PBE0-D3(BJ)//ωB97X-D3(BJ) run on ligand-exchange pathway from TaH2(CH3)Cl2 + BH3 to TaH3Cl2 + BH2CH3 in the gas phase (remark: not checked against measurements) finished: heat of reaction ΔH at 298 K = -18.6 kJ/mol
HSE06 hybrid DFT run on zinc-blende GaP, defect pair of a gallium vacancy and substitutional nitrogen on the phosphorus site (V_Ga–N_P), energetically preferred configuration in each charge state (remark: not checked against measurements) finished: formation enthalpy change ΔHf of the defect (q = -1, EF = E_VBM) at -1.5% hydrostatic volumetric strain = -197 meV, formation enthalpy change ΔHf of the defect (q = -1, EF = E_VBM) at +1.5% hydrostatic volumetric strain = 170 meV, ΔEf at -2% biaxial strain in the (001) plane, lowest-energy defect orientation, q = -1, EF = E_VBM = -451 meV, ΔEf at +2% biaxial strain in the (001) plane, lowest-energy defect orientation, q = -1, EF = E_VBM = 54 meV, ΔE_form (-1% strain, uniaxial stress ∥ [110], q = -1, EF at VBM, most stable orientation) = -191 meV, ΔE_form (+1% strain, uniaxial stress ∥ [110], q = -1, EF at VBM, most stable orientation) = -21 meV